At the r²SCAN+rVV10 level, the band of the bend of SiH bonded to four Si (2 modes per cell) at the reacting site after the step SnH4(g) → SnH3* + H* (at an adatom and the nearest rest atom (bare Si and bare Si)) on clean Si(111)-2×2 with adatoms (simulation cell of 1.5 nm²) (remark: the product may have lower forms) shows a harmonic frequency ω of the band's lowest-frequency mode of 571 cm-1 and a harmonic wavenumber of the highest mode in the band of 577 cm-1.

According to r²SCAN+rVV10, the band of the antisymmetric N-H stretch of weakly hydrogen-bonded NH2 bonded to Si (3 modes per cell) at the reacting site before the step N-H* + Hf(NEtMe)4 → N-Hf(NEtMe)3* + HNEtMe on α-cristobalite SiO2(101) with a surface NH2 density of 4.9 nm⁻² (simulation cell of 1.6 nm²) (remark: such values missed their lab check in r2SCAN+rVV10; one of several forms of this termination) has a harmonic frequency ω of the band's lowest-frequency mode of 3574 cm-1 and a harmonic wavenumber of the highest mode in the band of 3609 cm-1.